Crystal	Symmetry	Case	Method	Remark	Result
Ru3Ir2NiAl2	-	thin (110)-oriented layer, ≈8-Å-thick layer with the outermost Al substituted by Cu, indices in the ordered crystal's lattice basis	HSE06	-	density of states N(E) averaged over approximately EF ± 0.2 eV 0.641 states/eV per atom
Mn10B4GaGe	I422	-	SCAN+rVV10	-	density of states N(E) averaged over approximately EF ± 0.4 eV 0.483 states/eV per atom; spin polarisation of the electronic states near the Fermi level 9.58 %; maximum atom-resolved spin moment 2.853 μ_B
MnFeAl2	I-4m2	(100) surface, 5.4 Å film	HISS	doubtful: it includes the strain energy of another functional's geometry	surface energy 1.50 J m-2
Y2Pd4Sn	R-3m	-	PBEsol	-	bulk elastic modulus 109 GPa
MgIn2Se4(101) slab	I-42m	film 5.2 angstroms in thickness	HSE06	-	CBM depth below vacuum 4.55 eV
WIr3	Pm-3m	-	r²SCAN	-	density of states N(E) averaged over approximately EF ± 0.2 eV 0.663 states/eV per atom; mean carrier speed at the Fermi energy 4.715 10⁵ m/s
Ir8Co(100) slab	I4/mmm	film 16.1 angstroms in thickness	r²SCAN	doubtful	work function Φ 4.83 eV
ScAl2	P6/mmm	-	WC	-	density of states N(E) averaged over approximately EF ± 0.2 eV 0.394 states/eV per atom; mean carrier speed at the Fermi energy 5.373 10⁵ m/s